## wurtzite GaN, point defect Be$_{Ga}$, charge 0, spin 1/2, about C3v symmetry, nucleus: N with 4 Ga at 1.95 Å, 2.99 Å from the atom with the most spin, mean of 3 alike
r2SCAN on HSE06 geometries results
e²Qq/h (¹⁴N): 0.25 MHz
site spin magnetisation (Voronoi-cell integration): 0.050 electrons

## reactant complex of the gas-phase protolysis MoH2(EtCp)2 + HCl → MoH(EtCp)2Cl + H2, singlet
ωB97X-D3(BJ) results
r(Mo–H) of the scissile bond: 1.68 Å
Mo-H MBO (bond broken on reaction): 0.80
r(H–Cl) of the scissile bond: 1.32 Å
H-Cl MBO (bond broken on reaction): 0.86
distance between the Mo and Cl atoms that become bonded in the reaction: 3.91 Å
Mayer bond order for the molybdenum–chlorine bond established in the course of the reaction: 0.05

## oxidation of the Ge–Ge bond in the germanium cluster model Ge(GeH$_{3}$)$_{2}$(OH)–GeH$_{3}$ by peracetic acid in aqueous solution, 3 further explicit waters, etchant at 1 mol/L, one-step oxidation
ωB97M-V/SMD//B3LYP-D4 results
remark: this method missed its lab check
Gibbs energy of the transition state relative to the separated reactants (2 Ge-O bonds form, Ge-Ge breaks, O-O breaks and H transfer, 25 °C): 119.4 kJ/mol

## amorphous InGaZnO$_{4}$ with 6.9 OH groups/nm², surface Ga atom (bonded to 3 O, and to N of the adsorbate; 1.3 Å below the adsorbate-free surface's top heavy atom) beside the adsorbed product of the step O-Sn(iPr)(NMe2)2* + H2O → O-Sn(iPr)(NMe2)(OH)* + HNMe2 (earlier: Sn(iPr)(NMe2)3 binds at O-H and loses NMe2 as HNMe2), coverage 0.86 per nm²
r2SCAN on r2SCAN+rVV10 geometries results
remark: one small patch, and a learned potential made the glass; the surface is metastable, as it has a lower form; the product may have lower forms
initial-state Bader charge of Ga (no core hole): 1.84 e
Bader charge on core-ionised Ga, counting the hole's positive charge: 2.21 e

## single H atom inserted into amorphous Ta$_{4}$N, in one cell, at the most stable site, with nearby atoms Ta 1.96, Ta 2.00, Ta 2.05, Ta 2.06 Å away
r2SCAN results
remark: a learned potential made the glass
H Bader charge: -0.65 e
H partial volume (approx.): 1.7 Å^3
largest single-atom displacement in the host matrix (species: Ta): 0.07 Å

## adsorbate-free (-111) face of monoclinic-phase HfO$_{2}$, band of the skeletal bend at N bonded to two C and Hf (mixed with the skeletal bend at Hf bonded to N and six O; the lower in wavenumber of 2 such; one mode per cell) at the reacting site after the step SiMe2(NMe2)2 → SiMe2(NMe2)* + NMe2*, 1.3 nm² cell
rev-vdW-DF2 results
remark: such values missed their lab check in r2SCAN+rVV10; the product may have lower forms; less sure, as it couples to atoms that were held
vibrational frequency in the harmonic approximation: 335 cm⁻¹

## 6L MoS$_{2}$ stack with AbA BcB AbA CaC BcB CaC stacking, sites lettered from the bottom, anions in capitals
rev-vdW-DF2 with spin-orbit coupling results
remark: not checked against measurements
valence band edge E$_{v}$ at the zone centre relative to the vacuum above the top surface: -5.444 eV
VBM weight on layer 1 from the bottom: 10 %
VBM weight on layer 2 from the bottom: 42 %
VBM weight on layer 3 from the bottom: 34 %
VBM weight on layer 4 from the bottom: 11 %
VBM weight on layer 5 from the bottom: 2 %

## MgF$_{2}$(110), reaction Mg* + F* + CH3SH(g) → Mg(SCH3)* + HF(g) at a top Mg atom (originally bonded to 5 F), 1.58 nm² cell
rev-vdW-DF2//r2SCAN+rVV10 results
remark: not checked against measurements
energy of reaction for ligand uptake: 1.31 eV